Simulation summary

Task: estimate the PBEsol result for the band of the Hf-O stretch of OH bonded to Hf and Zr (one mode per cell) at the reacting site after the step Zr-O-H* + HfCl4 → Zr-O-HfCl3* + HCl (earlier: ZrCl4 binds at O-H and loses Cl as HCl, then H2O replaces the grafted group's Cl with OH, releasing HCl (three times)) on low-cristobalite SiO2(101) (single-silanol coverage: 4.9 nm⁻²) (1.6 nm² surface cell) (remark: not checked against measurements; the product may have lower forms; less sure, as it couples to atoms that were held).
Answer: infrared intensity I⊥ (per cell, field perpendicular to the surface plane) 0.5 km/mol